Calculated properties

| compound | symmetry | method | volume per atom [Å3/atom] |
|---|---|---|---|
| Zn7Be8ReS16 | P1 | DFT (r2SCAN) | 17.0 |